First-principles data

InSb:Be (F-43m, N_Be = 2.3×10²⁰ cm⁻³, 1.56% of In sites) (periodically repeated neutral impurity, at the pure host's r2SCAN+rVV10 lattice constants, SOC not included) was studied in TASK on r2SCAN geometries (remark: the same calculation in HSE06 missed its lab check), where its upward shift of the absorption onset energy equals 0.283 eV, its hole effective mass from the plasma frequency equals 0.357 m0 and its bare plasma frequency ωp equals 0.932 eV.
Within TASK on r2SCAN geometries, the F-43m phase of GaSb with Cd-for-Ga substitution at 6.25% of the Ga positions (doping level 1.1×10²¹ cm⁻³) (periodically repeated neutral impurity, at the pure host's r2SCAN+rVV10 lattice constants, SOC not included) (remark: the same calculation in HSE06 missed its lab check) is found to have an upward shift of the absorption onset energy of 0.674 eV, a hole effective mass from the plasma frequency of 0.342 m0 and a bare plasma frequency ωp of 2.10 eV.
Within TASK on r2SCAN geometries, hexagonal wurtzite CdSe (P6₃mc) containing 4.9×10²⁰ In per cm³ on Cd sites, 2.78% of them (periodically repeated neutral impurity, at the pure host's r2SCAN+rVV10 lattice constants, SOC not included) (remark: the same calculation in HSE06 missed its lab check) is found to have a band-filling shift of the absorption edge for as many electrons in the rigid bands of the dopant-free host of 1.101 eV, an optical effective mass m*_opt from rigidly filling the undoped host's conduction band with as many electrons of 0.341 m0 and an unscreened plasma energy of the undoped host in the rigid-band approximation at the same electron concentration of 1.41 eV.
Ge (Fd-3m) with Zn on 0.781% of the Ge sites (3.4×10²⁰ cm⁻³) (periodic array of neutral dopants, at the undoped r2SCAN lattice, no spin-orbit coupling, conduction band edge taken at L) was studied in LAK on r2SCAN geometries (remark: the same calculation in HSE06 missed its lab check), where its upward shift of the absorption onset energy equals 0.440 eV.
ZnS in the cubic F-43m structure with 3.12% of the S atoms replaced by Cl (8.0×10²⁰ cm⁻³) (without spin-orbit coupling, periodic arrangement of neutral dopant atoms, undoped bulk r2SCAN cell dimensions) was studied in r2SCAN (remark: the same calculation in HSE06 missed its lab check; the sampled k-points may miss some valleys), where its shift of the absorption edge to higher energy in the dopant-free host with the same number of extra electrons in jellium equals 1.101 eV, its optical mass m_opt with the donors replaced by host atoms and jellium at the same free-electron count equals 0.454 m0 and its unscreened plasma frequency of the undoped host with the same number of electrons in a jellium background equals 1.56 eV.
Within r2SCAN, MgZnO2 (Pmc21) with H on 1.56% of the O sites (6.6×10²⁰ cm⁻³) (ordered alloy, periodic array of neutral dopants, site beside 2 Mg and 2 Zn, at the undoped r2SCAN lattice, site symmetry m, no spin-orbit coupling) (remark: the same calculation in HSE06 missed its lab check; another form is close in energy, and other methods may prefer it) is found to have a band-filling shift of the absorption edge for as many electrons in the rigid bands of the dopant-free host of 0.760 eV, an optical effective mass m*_opt from rigidly filling the undoped host's conduction band with as many electrons of 0.439 m0 and an unscreened plasma energy of the undoped host in the rigid-band approximation at the same electron concentration of 1.44 eV.
the P6₃mc phase of ZnO with 1.39% of its zinc atoms replaced by bismuth (5.9×10²⁰ cm⁻³) (without spin-orbit coupling, periodic arrangement of neutral dopant atoms, undoped bulk r2SCAN cell dimensions) was studied in TASK on r2SCAN geometries (remark: the same calculation in HSE06 missed its lab check), where its band-filling shift of the absorption edge for as many electrons in the rigid bands of the dopant-free host equals 0.882 eV, its optical effective mass m*_opt from rigidly filling the undoped host's conduction band with as many electrons equals 0.398 m0 and its unscreened plasma energy of the undoped host in the rigid-band approximation at the same electron concentration equals 1.43 eV.
Cl-doped Zn2SnO4 (P4122) with 1.56% of the O sites substituted (7.7×10²⁰ cm⁻³) (periodic array of neutral dopants, site beside 3 Zn and 1 Sn, at the undoped r2SCAN lattice, no spin-orbit coupling) was studied in TASK on r2SCAN geometries (remark: the same calculation in HSE06 missed its lab check), where its band-filling shift of the absorption edge for as many electrons in the rigid bands of the dopant-free host equals 0.881 eV, its optical effective mass m*_opt from rigidly filling the undoped host's conduction band with as many electrons equals 0.416 m0 and its unscreened plasma energy of the undoped host in the rigid-band approximation at the same electron concentration equals 1.60 eV.
InSb:Ge (F-43m, N_Ge = 9.0×10²⁰ cm⁻³, 6.25% of Sb sites) (periodically repeated neutral impurity, at the pure host's r2SCAN+rVV10 lattice constants, SOC not included) was studied in r2SCAN (remark: the same calculation in HSE06 missed its lab check), where its BM shift (undoped host, RBA, same hole density p) equals 0.615 eV, its rigid-band optical mass of the undoped host at the same hole density equals 0.400 m0 and its unscreened plasma energy of the undoped host in the rigid-band approximation at the same hole concentration equals 1.76 eV.
ZnS in the cubic F-43m structure with 1.56% of the Zn atoms replaced by Al (4.0×10²⁰ cm⁻³) (without spin-orbit coupling, periodic arrangement of neutral dopant atoms, undoped bulk r2SCAN cell dimensions) was studied in LAK on r2SCAN geometries (remark: the same calculation in HSE06 missed its lab check), where its band-filling shift of the absorption edge for as many electrons in the rigid bands of the dopant-free host equals 0.742 eV, its optical effective mass m*_opt from rigidly filling the undoped host's conduction band with as many electrons equals 0.375 m0 and its unscreened plasma energy of the undoped host in the rigid-band approximation at the same electron concentration equals 1.21 eV.
Within TASK on r2SCAN geometries, Ge (Fd-3m) with Mg on 3.12% of the Ge sites (1.4×10²¹ cm⁻³) (periodic array of neutral dopants, at the undoped r2SCAN lattice, no spin-orbit coupling, conduction band edge taken at L) (remark: the same calculation in HSE06 missed its lab check) is found to have a shift of the absorption edge to higher energy in the dopant-free host with the same number of holes in jellium of 1.373 eV, a m*_opt (undoped host + jellium, same hole concentration) of 0.345 m0 and an unscreened free-carrier plasma energy of the dopant-free host under p-type jellium doping to the same carrier concentration of 3.31 eV.
ZnTe:Sb (F-43m, N_Sb = 5.6×10²⁰ cm⁻³, 3.12% of Te sites) (periodically repeated neutral impurity, at the pure host's r2SCAN+rVV10 lattice constants, SOC not included) was studied in LAK on r2SCAN geometries (remark: the same calculation in HSE06 missed its lab check), where its BM shift (undoped host, RBA, same hole density p) equals 0.291 eV, its rigid-band optical mass of the undoped host at the same hole density equals 0.528 m0 and its unscreened plasma energy of the undoped host in the rigid-band approximation at the same hole concentration equals 1.21 eV.
Within LAK on r2SCAN geometries, GaAlAs2 (P-4m2) with Te on 3.12% of the As sites (6.8×10²⁰ cm⁻³) (ordered alloy, periodic array of neutral dopants, at the undoped r2SCAN lattice, no spin-orbit coupling) (remark: the same calculation in HSE06 missed its lab check; the sampled k-points may miss some valleys) is found to have a shift of the absorption edge to higher energy in the dopant-free host with the same number of extra electrons in jellium of 0.248 eV, an optical mass m_opt with the donors replaced by host atoms and jellium at the same free-electron count of 0.354 m0 and an unscreened plasma frequency of the undoped host with the same number of electrons in a jellium background of 1.63 eV.
AlN (space group P63mc) doped with 1.3×10²¹ cm⁻³ O (2.78% of the N sublattice) (without spin-orbit coupling, periodic arrangement of neutral dopant atoms, undoped bulk r2SCAN cell dimensions) was studied in LAK on r2SCAN geometries (remark: the same calculation in HSE06 missed its lab check), where its band-filling shift of the absorption edge for as many electrons in the rigid bands of the dopant-free host equals 0.952 eV, its optical effective mass m*_opt from rigidly filling the undoped host's conduction band with as many electrons equals 0.501 m0 and its unscreened plasma energy of the undoped host in the rigid-band approximation at the same electron concentration equals 1.92 eV.
Within HSE06 on r2SCAN geometries, ZnTe:Al (F-43m, N_Al = 5.6×10²⁰ cm⁻³, 3.12% of Zn sites) (periodically repeated neutral impurity, at the pure host's r2SCAN+rVV10 lattice constants, SOC not included) (remark: this method missed its lab check) is found to have a band-filling shift of the absorption edge for as many electrons in the rigid bands of the dopant-free host of 0.685 eV, an optical effective mass m*_opt from rigidly filling the undoped host's conduction band with as many electrons of 0.246 m0 and an unscreened plasma energy of the undoped host in the rigid-band approximation at the same electron concentration of 1.76 eV.
the F-43m phase of ZnTe with P-for-Te substitution at 6.25% of the Te positions (doping level 1.1×10²¹ cm⁻³) (periodically repeated neutral impurity, at the pure host's r2SCAN+rVV10 lattice constants, SOC not included) was studied in HSE06 on r2SCAN geometries (remark: this method missed its lab check), where its BM shift (undoped host, RBA, same hole density p) equals 0.465 eV, its rigid-band optical mass of the undoped host at the same hole density equals 0.533 m0 and its unscreened plasma energy of the undoped host in the rigid-band approximation at the same hole concentration equals 1.70 eV.